Calculated properties

Task: estimate the r2SCAN meta-GGA result for a Ga atom (bonded to 4 O; to 5 O without the defect; 2.45 Å from the defect) at an O vacancy (charge +2; the missing O was bonded to 3 Ga and 1 Zn; nearest metals Ga at 2.4 Å, Ga at 2.4 Å, Ga at 2.5 Å, Zn at 2.7 Å and Zn at 3.0 Å) in a-Ga-Zn-O (cation ratio Ga:Zn = 2:1) (remark: not checked against measurements; a learned potential made the glass; includes a lasting rearrangement of the glass; without the cell's charged background, about 0.2 eV higher per unit of positive charge; with the core hole its sign may differ).
Answer: Ga 1s XPS binding energy shift (initial-state approximation) referenced to the mean of all Ga sites in the defect-free film 0.40 eV and ΔE_B(Ga 1s, initial state) with respect to the same site in the defect-free cell 0.21 eV

Task: estimate the r2SCAN+rVV10 result for the reaction Zr(acac)3* + F* → Zr vacancy + ZrF(acac)3(g) at a top Zr atom (originally bonded to 6 F; already out on the surface, 6.4 Å from its lattice site) on fluorinated m-ZrO₂(1̄11), F areal density 18.0 × 10¹⁴ cm⁻² (in a rebuilt form of the surface, 1.33 nm² cell) (remark: not checked against measurements; crowded by its periodic images; the surface has many rebuilt forms, and lower ones may exist; the surface is metastable, as it has a lower form).
Answer: energy change on desorption of the etch product 3.99 eV

Task: estimate the HSE06-D3(BJ)//r2SCAN+rVV10 result for the reaction CH3* + H* → CH4(g) (recombinative desorption) at two bonded surface atoms (In-CH3 and As-H) on otherwise clean InAs(110) (1.57 nm² cell) (remark: r2SCAN+rVV10 missed its lab check on barriers).
Answer: activation energy 1.60 eV and reverse barrier from the adsorbed products 2.21 eV

Q: What does HSE06 hybrid DFT give for a boron interstitial defect (Bᵢ) in cristobalite-like germanium diselenide [I4̄2d] (with the pure elements as reservoirs) (remark: a lower state may be missing; not checked against measurements)?
A: The defect formation energy of the -3 charge state for E_F at the valence band edge is 7.48 eV.

Task: estimate the PBEsol on HSE06 geometries result for an O vacancy (charge 0; 0.3 Å into the amorphous SiO2 from the interface; nearest its centre are Si at 1.4 Å, Si at 1.5 Å and O at 2.5 Å) in a stack of SiO₂/4H-SiC(11̄00) (remark: atoms' shifts narrowly missed their lab check; one small model of the interface).
Answer: initial-state Si 2p binding energy shift due to the defect, for a single atom 1.4 Å from the defect centre -0.07 eV, initial-state Si 2p binding energy shift due to the defect, for a single atom 1.5 Å from the defect centre -0.12 eV, initial-state O 1s binding energy shift due to the defect, for a single atom 2.5 Å from the defect centre 0.07 eV, initial-state O 1s binding energy shift due to the defect, for a single atom 2.6 Å from the defect centre 0.02 eV, initial-state C 1s binding energy shift due to the defect, for a single atom 2.8 Å from the defect centre 0.07 eV and initial-state ΔBE(C 1s) due to the defect (single atom, 3rd highest ΔBE of 3 site types 2.9 Å from defect center) -0.10 eV

Q: What does DD-r2SCAN give for Cu on Zn's site next to a vacancy of O in wurtzite ZnO [P63mc] (net spin 1 μB at charge 0 and 0 μB at charge -1) (remark: one charge is never the lowest (negative U); such values missed their lab check)?
A: The E(q = 0, R_eq of q = -1) − E(q = 0, R_eq of q = 0) is 1.09 eV, the Huang–Rhys S of the final charge state 0 after a vertical transition at the geometry of charge state -1 is 59, the ħΩ (charge 0, 0/-1 configuration coordinate) is 16 meV, the E(q = -1, R_eq of q = 0) − E(q = -1, R_eq of q = -1) is 1.13 eV, the Huang–Rhys S of the final charge state -1 after a vertical transition at the geometry of charge state 0 is 45 and the ħΩ (charge -1, 0/-1 configuration coordinate) is 22 meV.

Task: estimate the r2SCAN meta-GGA result for an In atom (with a share of the trapped electrons; neighbours O at 2.09, 2.12 and 2.16 Å; nearest metal Zn at 3.31 Å; 3.99 Å from the defect) at interstitial H (charge -1; as a hydroxyl; nearest metals Zn at 2.1 Å, Zn at 2.4 Å, In at 2.7 Å, In at 2.8 Å and In at 2.9 Å) in a-In-Zn-O (cation ratio In:Zn = 2:1) (remark: a learned potential made the glass; it may ionize in a larger cell; metals trap two of the electrons, and in HSE06 such forms are almost never as stable as charge +1).
Answer: defect-induced increase in the s-electron population of the atom's sphere 0.18

Q: What does harmonic transition-state theory on r2SCAN+rVV10//rev-vdW-DF2 give for the reaction O3* → O2* + O* on Ru(0001) precovered with 2.9 C2H5 per nm² (1.02 nm² cell) (remark: the same calculation in rev-vdW-DF2 missed its lab check on clean surfaces' barriers; an adsorbed state may be short-lived; it may split as it lands; the layer rearranges into a higher form than its reference, and a lower one may exist; the search may have missed a lower arrangement of the layer; no saddle, as the path falls straight to the products; may be too fast, as any rise to the separated fragments isn't counted; a reactant or product has no intact minimum)?
A: The common logarithm of the rate constant of the back reaction in s⁻¹ per site, at 300 °C and unit coverages is -18.9.

Task: estimate the rev-vdW-DF2 result for the reaction SiH2Cl2* → SiH2Cl* + Cl* on Si-terminated NiSi2(111) precovered with 5.2 CH2CHCH2 per nm² (1.15 nm² cell) (remark: not checked against measurements; the surface itself rearranges; the layer has a lower arrangement that the search missed; the search may have missed a lower arrangement of the layer).
Answer: reaction energy relative to isolated adsorbed species, without coadsorbate interactions -0.46 eV

Task: estimate the HSE06-D3//r2SCAN+rVV10 result for CoCp(CO)2 adsorbed on fluorinated bixbyite In2O3(111), with 3.4 bridging F per nm² (coverage 0.56 per nm², intact) (remark: not checked against measurements).
Answer: adsorption energy, defined as E(adsorbate/surface) − E(surface) − E(free adsorbate) -1.08 eV

Task: estimate the r2SCAN+rVV10 result for the reaction SiH4(g) → SiH3* + H* (dissociative adsorption; SiH3 goes to the Sb atom and H to the Al atom) at two bonded surface atoms (bare Al and bare Sb) on clean AlSb(110) (1.61 nm² cell).
Answer: d(Si–Sb) at the TS (bond formed) 2.76 Å, d(H–Al) at the TS (bond formed) 1.63 Å, R(Si-H) in the transition-state geometry, bond broken 1.87 Å and lower bound on ν_imag at the transition state 123 cm^-1

Task: estimate the r2SCAN on r2SCAN+rVV10 geometries result for a surface Hf atom (bonded to 6 O; 1.7 Å below the adsorbate-free surface's top heavy atom) beside reacted Sn(NMe2)4 (turned into C8H25N4Sn (with H from the slab, on Hf and N)) on aminated m-HfO₂(001) surface with bridging NH₂ and bridging OH coverages of 3.8 and 3.8 nm⁻², respectively (coverage 0.95 per nm²) (remark: the surface is metastable, as it has a lower form; other products may be lower).
Answer: ground-state Bader charge of Hf 2.58 e and final-state Bader charge of Hf, including the core-hole charge 2.71 e

Q: What does r2SCAN meta-GGA give for an additional Br atom in a-Ru₅₀Ta₅₀ (in one cell, at the most stable site, with nearby atoms Ru 2.43, Ru 2.49, Ta 2.50, Ru 2.63, Ta 2.65, Ta 2.72, Ta 3.20 Å away) (remark: a most stable site has a host atom moved to another place, and a lower one may have been missed; a learned potential made the glass)?
A: The bromine vibrational wavenumber in the fixed host (lowest of three modes) is 129 cm^-1, the frozen-host Br vibrational frequency ν_2 (second of three in ascending order) is 185 cm^-1 and the vibration frequency of the stiffest of the three bromine modes in a static host is 252 cm^-1.

Q: What does r2SCAN meta-GGA give for an O atom (bonded to 1 In and 2 Ga; 2.52 Å from the defect) at interstitial H (charge -1; as a hydroxyl; nearest metals Ga at 2.4 Å, Ga at 2.5 Å, Ga at 2.7 Å, Ga at 2.8 Å and In at 3.2 Å) in amorphous In-Ga oxide (In:Ga = 1:2) (remark: such values missed their lab check; a learned potential made the glass; it may ionize in a larger cell; metals trap two of the electrons, and in HSE06 such forms are almost never as stable as charge +1)?
A: The ¹⁷O NMR quadrupolar coupling parameter C_Q is 5.63 MHz and the quadrupolar asymmetry parameter η_Q is 0.42.

Task: estimate the r2SCAN meta-GGA result for vacancy-assisted diffusion of substitutional chromium on niobium sites in Nb (niobium) (path: the lowest for long-range travel) (remark: an unconfirmed saddle; the same calculation in PBEsol missed its lab check).
Answer: ΔP_min, lowest principal value of the transition-state elastic dipole tensor less the orientational average of the ground-state one (P > 0 for expansion) -3.1 eV, middle eigenvalue of ΔP = P_saddle − ⟨P_ground state⟩, with ⟨ ⟩ the average over orientations (positive for lattice expansion) 6.2 eV and largest principal value of the saddle-point elastic dipole tensor relative to the orientationally averaged ground-state dipole tensor (positive for lattice expansion) 6.2 eV

Task: estimate the ωB97M-V on a saddle from the learned potential OrbMol-v2 result for the reaction Ti(CH₃)Cl₃(g) + Si₂Cl₆(g) → Ti(SiCl₃)Cl₃(g) + SiCl₃CH₃(g) (remark: not checked against measurements; DFT didn't confirm this saddle).
Answer: electronic energy of the singlet transition state relative to the separated reactants 198.7 kJ mol⁻¹

Q: What does HSE06 on r2SCAN geometries give for a Ga atom (bonded to 5 O; 3.54 Å from the defect) at an O vacancy (charge +2; the missing O was bonded to 1 Ga and 2 Zn; nearest metals Zn at 1.8 Å, Ga at 1.9 Å, Zn at 2.2 Å, Ga at 3.1 Å and Zn at 3.4 Å) in a-Ga-Zn-O (cation ratio Ga:Zn = 1:2) (remark: such values missed their lab check; a learned potential made the glass; includes a lasting rearrangement of the glass; the sign means little, as η is near 1)?
A: The ⁷¹Ga C_Q is 8.7 MHz.

Task: estimate the HSE06 hybrid DFT result for an aluminum interstitial defect (Alᵢ) in cubic boron phosphide (charge +2, 1 unpaired electron) (remark: from a small supercell, whose images affect the defect strongly).
Answer: d_Al–B (4 nearest B) 2.04 Å and d_Al–P (6 nearest P) 2.38 Å

Q: What does HSE06-D3(BJ)//r2SCAN+rVV10 give for the etch reaction GaF3(s) + 2 H2(g) → GaH2F(g) + 2 HF(g) of bulk GaF3 [R-3c] (remark: only r2SCAN+rVV10 has a lab check's verdict)?
A: The overall reaction energy, normalised to the number of atoms removed is 3.30 eV.

Task: estimate the r2SCAN on HSE06 geometries result for Ga on Mg's site next to Li on Mg's site in MgO [Fm-3m] (charge -1, spin 1/2, about C2v symmetry, nucleus: Mg with 6 O at 2.02 to 2.11 Å, 4.36 Å from the atom with the most spin, mean of 2 alike) (remark: this charge is never the stable one; the isotropic part lacks core polarization).
Answer: ²⁵Mg isotropic hyperfine coupling constant -7.80 MHz and b(²⁵Mg) = (A∥ − a)/2 -0.34 MHz

Task: estimate the r2SCAN with half a core hole result for an O atom (neighbours Zn at 1.82 Å (which has 3 O), Zn at 1.98 Å (4 O), Zn at 2.03 Å (4 O), Zn at 2.03 Å (4 O); 3.03 Å from the defect) at an O vacancy (charge +2; the missing O was bonded to 5 Zn; nearest metals Zn at 2.3 Å, Zn at 2.3 Å, Zn at 2.4 Å, Zn at 2.6 Å and Zn at 2.7 Å) in a-Ga-Zn-O (cation ratio Ga:Zn = 1:5) (1 eV broadening, energy scale calibrated to ZnO's measured peak) (remark: such values missed their lab check; a learned potential made the glass; includes a lasting rearrangement of the glass).
Answer: E_onset (O K-edge, σ = 0.25 Mb) 532.00 eV, O K-edge XAS centroid (528–548 eV) 539.12 eV, position of the 1st of 4 absorption peaks at the O K edge 534.3 eV, absorption peak position E_peak at the O K edge (peak 2 of 4) 537.5 eV, hν at O K-edge XAS peak 3 of 4 543.6 eV and O K-edge XAS peak position (4th of 4 peaks) 546.0 eV

Task: estimate the RPBE on r2SCAN geometries result for a rhenium interstitial defect (Reᵢ) in TaSi₂ (tantalum disilicide) [P6₂22] (remark: not checked against measurements).
Answer: dissolution energy of Re, referenced to bulk Re 3.98 eV

Q: What does r2SCAN meta-GGA give for an O atom (of a hydroxyl; neighbours Zn at 2.05 Å (which has 4 O), Zn at 2.15 Å (4 O), In at 2.30 Å (5 O); H at 0.970 Å; 0.97 Å from the defect) at interstitial H (charge -1; as a hydroxyl; nearest metals Zn at 2.6 Å, Zn at 2.7 Å, Ga at 2.7 Å, In at 2.8 Å and Ga at 2.9 Å) in amorphous In-Ga-Zn oxide (In:Ga:Zn = 1:3:2) (remark: not checked against measurements; a learned potential made the glass; metals trap two of the electrons, and in HSE06 such forms are almost never as stable as charge +1; without the cell's charged background, about 0.2 eV higher per unit of positive charge; with the core hole its sign may differ)?
A: The O 1s XPS binding energy shift (initial-state approximation) referenced to the mean of all O sites in the defect-free film is 0.16 eV and the ΔE_B(O 1s, initial state) with respect to the same site in the defect-free cell is 0.38 eV.

Q: What does LAK ΔSCF on r2SCAN geometries give for an O atom (neighbours Zn at 1.98 Å (which has 5 O), Zn at 1.99 Å (5 O), In at 2.09 Å (6 O), In at 2.40 Å (5 O); 2.6 Å from the defect) at an O vacancy holding one H (charge -1; as H on metal; the missing O was bonded to 1 In and 2 Ga; nearest metals Ga at 1.7 Å, Ga at 1.8 Å, In at 2.4 Å, Zn at 2.8 Å and Zn at 3.2 Å) in InGaZnO₄ in the amorphous phase (remark: not checked against measurements; a learned potential made the glass; metals trap two of the electrons, and in HSE06 such forms are almost never as stable as charge +1; without the cell's charged background, about 0.2 eV higher per unit of positive charge)?
A: The O 1s BE shift vs. mean O BE of the defect-free film is -0.55 eV.